a Ge vacancy near the interface of HfO2/SiO2 on Si0.75Ge0.25(001) strained to Si, 3.1 Å into the Si0.75Ge0.25 from interface 4, the lower (001) face of Si0.75Ge0.25 against SiO2, at a site bonded to 2 Ge + 2 Si
functional: DFT-HSE06
remark: one site in one model
net spin moment (charge state -1): 1 μB
shortest distance across the vacancy, Si-Ge (charge state -1): 2.65 Å
largest Hirshfeld spin of one atom, on Ge (charge state -1): 0.36 μB

interstitial C close to the interfaces between SiO<sub>2</sub> and both polar basal faces of 4H-SiC (model 3), 1.5 Å into 4H-SiC from interface 1 (Si-face (0001), SiO<sub>2</sub>/4H-SiC), 2 C + 1 Si bonds at q = +2, 1 C + 3 Si bonds at q = -2
functional: DFT-HSE06
remark: one site in one model; its depth differs with its charge
net spin moment (charge state -2): 0.00 μB
length of the C atom's shortest bond, to C (charge state -2): 1.558 Å
intrinsic atomic orbital (IAO) charge of the C atom (charge state -2): -0.92 e

V_O–N complex near the a-HfO<sub>2</sub>/a-SiO<sub>2</sub> interface, 5.5 Å into the a-HfO<sub>2</sub> from interface 1
functional: DFT-HSE06
remark: one site in one model; the defect moves or rebonds away from this site
net spin moment (charge state +3): 0.00 μB
length of the N atom's shortest bond, to O (charge state +3): 1.406 Å
intrinsic atomic orbital (IAO) charge of the N atom (charge state +3): -0.15 e

substitutional N on the O site near the interface of SiO<sub>2</sub> on the polar faces of Al<sub>0.25</sub>Ga<sub>0.75</sub>N, Al<sub>0.25</sub>Ga<sub>0.75</sub>N(000-1)/a-SiO<sub>2</sub>, N face, interface 2, 2.5 Å into a-SiO<sub>2</sub>, site coordinated by 2 Si
functional: DFT-HSE06
remark: one site in one model
net spin moment (charge state +3): 0.00 μB
length of the N atom's shortest bond, to O (charge state +3): 1.183 Å
intrinsic atomic orbital (IAO) charge of the N atom (charge state +3): -0.05 e

germanium substituting for gallium together with added hydrogen near the amorphous HfO<sub>2</sub>/amorphous InGaZnO<sub>4</sub> interface, 2.9 Å into the a-InGaZnO<sub>4</sub> from interface 1
functional: DFT-HSE06
remark: one site in one model
net spin moment (charge state +1): 1 μB
largest Hirshfeld spin of one atom, on In (charge state +1): 0.32 μB

molybdenum vacancy close to the a-SiO<sub>2</sub>/ML-MoS<sub>2</sub> interface, in monolayer MoS<sub>2</sub>, 3.1 Å from interface 1, coordinated by 6 S
functional: HSE06+D3(BJ)
remark: one site in one model
net spin moment (charge state +1): 3 μB
shortest distance across the vacancy, S-S (charge state +1): 2.06 Å
largest Hirshfeld spin of one atom, on Mo (charge state +1): 0.55 μB

an N vacancy near the interface of pseudomorphic Al0.5Ga0.5N on GaN(0001), 6.1 Å into the Al0.5Ga0.5N from interface 1, the Ga face, (0001), of GaN against Al0.5Ga0.5N, at a site bonded to 2 Al + 2 Ga
functional: DFT-HSE06
remark: one site in one model
net spin moment (charge state +1): 0.00 μB
shortest distance across the vacancy, Ga-Ga (charge state +1): 3.08 Å

Re adatom on a freestanding 2H-WSe<sub>2</sub> monolayer
functional: DFT-HSE06
remark: the same atoms are lower as another defect; such sites, shapes and spins missed their lab check
net spin moment (charge -1): 0.0 μB
distance from the Re atom to its nearest neighbour, W (charge -1): 2.22 Å
Bader charge of the Re atom (charge -1): 0.25 e

C on N's site with added H near the interface of pseudomorphic Al0.25Ga0.75N on GaN(0001), 3.6 Å into the Al0.25Ga0.75N from interface 1, the Ga face, (0001), of GaN against Al0.25Ga0.75N
functional: DFT-HSE06
remark: one site in one model
net spin moment (charge state 0): 0.00 μB

V_O–N complex near the a-HfO<sub>2</sub>/a-In<sub>2</sub>O<sub>3</sub> interface, 1.3 Å into the a-In<sub>2</sub>O<sub>3</sub> from interface 1
functional: DFT-HSE06
remark: one site in one model; the passivant doesn't stay bonded at the defect
net spin moment (charge state +5): 0.00 μB
length of the N atom's shortest bond, to O (charge state +5): 1.214 Å
intrinsic atomic orbital (IAO) charge of the N atom (charge state +5): 0.38 e

one excess Ca atom in hydrogenated a-Si with 10% H, q = +2, mean over supercells
functional: DFT-r2SCAN
remark: a learned potential made the glass; a saddle is unconfirmed
net spin moment (at the transition state of migration): 0.0 μB
distance from Ca to its nearest atom (at the transition state of migration): 2.46 Å
strain energy of the glass (at the transition state of migration): 1.03 eV

gallium on the arsenic site near the interface of Al<sub>2</sub>O<sub>3</sub> on cation-terminated In<sub>0.5</sub>Ga<sub>0.5</sub>As(001), 8.0 Å into the In<sub>0.5</sub>Ga<sub>0.5</sub>As from interface 1, the upper cation-terminated (001) face of In<sub>0.5</sub>Ga<sub>0.5</sub>As against Al<sub>2</sub>O<sub>3</sub>, site bonded to 2 Ga + 2 In
functional: DFT-HSE06
remark: one site in one model
net spin moment (charge state -1): 1 μB
length of the Ga atom's shortest bond, to Ga (charge state -1): 2.399 Å
intrinsic atomic orbital (IAO) charge of the Ga atom (charge state -1): -0.33 e
largest Hirshfeld spin of one atom, on Ga (charge state -1): 0.23 μB

O dangling bond (backed by one Si) with added F near the interface of SiO2 on Si(001) (model 3), 5.4 Å into the a-SiO<sub>2</sub> from interface 1
functional: DFT-HSE06
remark: one site in one model
net spin moment (charge state 0): 0.00 μB
length of the F atom's shortest bond, to O (charge state 0): 1.419 Å
intrinsic atomic orbital (IAO) charge of the F atom (charge state 0): -0.14 e

Hf_Si near the HfO<sub>2</sub>/Si(001) interface, 1.3 Å into the Si from interface 2, the lower (001) face of Si against HfO2, at a site bonded to 4 Si
functional: DFT-HSE06
remark: one site in one model
net spin moment (charge state 0): 0.00 μB
length of the Hf atom's shortest bond, to O (charge state 0): 2.092 Å
intrinsic atomic orbital (IAO) charge of the Hf atom (charge state 0): 0.76 e

regular Hf atom (as a self-trapping site) near the interface of HfO2/SiO2 on Si(001), 2.8 Å into amorphous HfO<sub>2</sub> from interface 3 (the second SiO<sub>2</sub>/HfO<sub>2</sub> interface), site bonded to 5 O
functional: DFT-HSE06
remark: one site in one model
net spin moment (charge state 0): 0.00 μB

V_O–H complex near the a-La<sub>2</sub>O<sub>3</sub>/a-SiO<sub>2</sub> interface, 0.5 Å into the a-La<sub>2</sub>O<sub>3</sub> from interface 1
functional: DFT-HSE06
remark: one site in one model
net spin moment (charge state -1): 0.00 μB
length of the H atom's shortest bond, to La (charge state -1): 2.340 Å
intrinsic atomic orbital (IAO) charge of the H atom (charge state -1): -0.26 e